Simulation summary

r2SCAN+rVV10//rev-vdW-DF2 gives CH2CH2OH adsorbed on Rh(111) precovered with 3.0 CH2CHCH2 per nm² (1.01 nm² cell) (remark: the same calculation in rev-vdW-DF2 missed its lab check on clean surfaces; the slab's lower magnetic state isn't used) a formation energy (against CH4(g), H2O(g) and H2(g)) of 1.80 eV and a change in adsorption energy from the clean surface (positive if weaker) of 0.42 eV. rev-vdW-DF2 gives Ir(CH2CHCHCH2)Cp adsorbed on Ir(111) precovered with 5.6 NH per nm² (1.61 nm² cell) (remark: this method missed its lab check on clean surfaces; the layer has a lower arrangement that the search missed; the search may have missed a lower arrangement of the layer) a formation energy (against Ir(CH2CHCHCH2)Cp(g)) of -0.89 eV. rev-vdW-DF2 gives SiH2CH3 on Si-terminated tetragonal WSi2(112) in the presence of preadsorbed oxygen (12.9 × 10¹⁴ atoms/cm²) (surface cell area 1.24 nm²) (remark: this method missed its lab check on clean surfaces; the surface itself rearranges; may include a further rebuilding of the surface) a formation energy (against CH4(g), SiH4(g) and H2(g)) of -0.06 eV. DFT-HSE06 gives a Si vacancy near the SiO2/4H-SiC(1-100) interface (3.7 Å into the 4H-SiC from interface 1, at a site bonded to 4 C, Fermi level at the VBM of 4H-SiC, against Si) (remark: one site in one model; not checked against measurements) a formation energy (charge -1) of 9.46 eV, a formation energy (charge -2) of 11.74 eV, a formation energy (charge -3) of 14.60 eV and a formation energy (charge -4) of 17.90 eV.